Computed values

Formula	Space group	System	Method	Remark	Substitution energy [eV]
rhombohedral Bi2Te3	R-3m	Se substituting for Te (6-fold site), 1 in 21	r2SCAN+D3(BJ)-ATM	-	-0.27
InAg₅	R3m, No. 160	Mg(In) defect, site fraction 1/4	OFR2	doubtful: it includes the strain energy of another functional's geometry	-0.62
Ti₂Al₂GeO₉	C2/m, No. 12	H(O) defect (site 3 of 7), site fraction 1/18	LDA	doubtful: it includes the strain energy of another functional's geometry	4.02
Sn₁₂SrNa₁₀	I4̄3m, No. 217	Pb(Sn) defect, site fraction 1/24	optB88-vdW	doubtful: it includes the strain energy of another functional's geometry	0.21
Ni₂MgO₄	I4₁/amd, No. 141	Ga(Mg) defect, site fraction 1/4	HSE06	doubtful: it includes the strain energy of another functional's geometry	1.13
M'-yttrium tantalate	P2/c, No. 13	Mo(Ta) defect, site fraction 1/4	LDA	doubtful: it includes the strain energy of another functional's geometry	3.98
Pt₃Co	Pm3̄m, No. 221	Cd(Pt) defect, site fraction 1/24	MACE-MPA-0 (machine-learned potential)	-	0.12
Rh₂BaSb	R3̄m, No. 166	Si(Sb) defect, site fraction 1/8	r2SCAN	-	0.14
TlCuHfSe3	Cmcm	Zn substituting for Cu, 1 in 6	r2SCAN	-	0.21
CrNaSe₂	P3̄m1, No. 164	Ni(Cr) defect, site fraction 1/9	WC	doubtful: it includes the strain energy of another functional's geometry	1.44
Cu3Au-type Cu₃Pd	-	Mo(Pd) defect, site fraction 1/8	r2SCAN	-	2.39
Cd₂GeAs₄	Pnma, No. 62	Al(Ge) defect, site fraction 1/4	PBEsol	-	-0.26
3R delafossite CuYO₂	-	In(Cu) defect, site fraction 1/13	HSE06	-	1.04
ScBi3Sb2Te9	P3m1	Sn substituting for Bi (site 3 of 3), 1 in 9	vdW-DF3-opt2	doubtful: it includes the strain energy of another functional's geometry	-0.01
GaNiZr₄	I422, No. 97	Zn(Ni) defect, site fraction 1/4	HSE06	doubtful: it includes the strain energy of another functional's geometry	0.28
AlCuMo₃Nb₃	R3, No. 146	Au(Cu) defect, site fraction 1/4	vdW-DF3-opt1	doubtful: it includes the strain energy of another functional's geometry	-0.61
Al₂CuNiPt₂Ti₂	P4̄m2, No. 115	Zn(Cu) defect, site fraction 1/4	PET-OMat-S (machine-learned potential)	-	0.10
GaRu₃Ti₂	P3̄m1, No. 164	Ge(Ga) defect, site fraction 1/6	rev-vdW-DF2	doubtful: it includes the strain energy of another functional's geometry	-0.09
Al₃In₂As₄Sb	I4̄m2, No. 119	Sn(As) defect (site 2 of 2), site fraction 1/12	r2SCAN	-	2.11
dinickel boride (Ni₂B)	I4/mcm, No. 140	Be(Ni) defect, site fraction 1/16	PBEsol	-	-0.19
HgCd₅S₂Te₄	P3m1, No. 156	As(Te) defect (site 4 of 4), site fraction 1/12	r2SCAN	-	1.17
Sn3O4	P21/c	Ta substituting for Sn (3-fold site), 1 in 12	PET-OMat-S (machine-learned potential)	doubtful: it includes the strain energy of another functional's geometry	0.24
copper zinc silicon selenide (Cu₂ZnSiSe₄)	I4̄2m, No. 121	Ga(Zn) defect, site fraction 1/4	rMS-RPBEl	-	0.97
In3Ga4P6As	Imm2	S substituting for P (site 3 of 6), 1 in 12	PBEsol	-	0.34